Q: What does HSE06 give for HgZn4Se2Te3 (R3m)?
A: The formation energy per atom is -0.6 eV atom⁻¹.

Q: What does PET-MAD-S 1.6 (machine-learned potential) give for Cs2WCl4I2 (I4/mmm)?
A: The cell volume per atom is 34 Å³ per atom.

Q: What does PBEsol give for BaPbTiNbO6 (I4/mmm) (at 1.5 GPa)?
A: The cell volume per atom is 13 Å³ per atom.

Q: What does HSE06 give for Sr2Pb4I11Br (Pm)?
A: The computed Eg^dir is 3.010 eV.

Task: estimate the PBEsol result for VRhCoIr (Pmmm) (-1.6% biaxial strain in the (001) plane).
Answer: cell volume per atom 12 Å³ per atom

Q: What does r²SCAN give for FePd3B4 (Pmm2) (ferromagnetic alignment)?
A: The magnetization M is 0.2 μB/atom.

Task: estimate the LDA result for C14H12F4Br2N2 (P21/c).
Answer: cell volume per atom 10 Å³ per atom

Q: What does LDA give for Cd2Pb2Se3Te (P3m1)?
A: The computed band gap Eg is 0.6 eV.

Task: estimate the r²SCANh result for RbCrTe2 (C2/c).
Answer: magnetization M 0.0 μB/atom

Q: What does HSE06 give for PdAu6Sn (I4/mmm)?
A: The cell volume per atom is 18 Å³ per atom.

Q: What does r²SCAN+rVV10 give for Mo3SSe3Te2 (Cm)?
A: The near-Fermi-level density of states (DOS, window half-width ≈ 0.2 eV) is 0.531 states/eV per atom.

Task: estimate the PBEsol result for RuPd3 (Pm-3m).
Answer: cell volume per atom 14 Å³ per atom

Task: estimate the PET-OMAD-S (machine-learned potential) result for Re2GaC (P-6m2).
Answer: G_Hill 133.0 GPa, Young's modulus E in the Hill approximation 342.7 GPa, total-energy difference E − E_P63/mmc -166.8 meV atom⁻¹, VRH Poisson's ratio 0.288, polycrystalline longitudinal sound velocity 5.383 km s⁻¹ and vt (polycrystal) 2.936 km s⁻¹

Q: What does r²SCAN give for CaY2Pt3 (P4/mmm)?
A: The formation energy per atom is -1.2 eV atom⁻¹.

Task: estimate the SevenNet-0 (machine-learned potential) result for Zr2WVS8 (Pmm2) (remark: doubtful: it includes the strain energy of another functional's geometry).
Answer: formation energy per atom -1.1 eV atom⁻¹

Q: What does LDA give for B2 PtAl (Pm-3m)?
A: The near-Fermi-level density of states (DOS, window half-width ≈ 0.2 eV) is 0.338 states/eV per atom and the average Fermi velocity is 9.399 10⁵ m/s.